Simulation summary

platinum chromium tin oxide PtCrSnO₆ in P4₂nm by DFT (r2SCAN) => elastic shear modulus 97.4 GPa, E-modulus 257 GPa, Poisson's ratio ν 0.32, mass per unit volume 7.88 g/cm^3, hydrostatic bulk modulus 234 GPa, universal anisotropic index 2.2
scandium indium oxide Sc₂In₄O₉ in P3̄c1 by DFT (r2SCAN) => elastic shear modulus 72.5 GPa, E-modulus 192 GPa, Poisson's ratio ν 0.32, mass per unit volume 6.18 g/cm^3, hydrostatic bulk modulus 179 GPa, universal anisotropic index 0.10
intermetallic Zr₇Sn in Fm3̄m by DFT (r2SCAN) => elastic shear modulus 37.0 GPa, E-modulus 98.5 GPa, Poisson's ratio ν 0.33, mass per unit volume 6.90 g/cm^3, hydrostatic bulk modulus 97.4 GPa, universal anisotropic index 2.3
VWAsP in Pmn21 by DFT (r2SCAN) => elastic shear modulus 107 GPa, E-modulus 262 GPa, Poisson's ratio ν 0.22, mass per unit volume 9.43 g/cm^3, hydrostatic bulk modulus 155 GPa, universal anisotropic index 0.63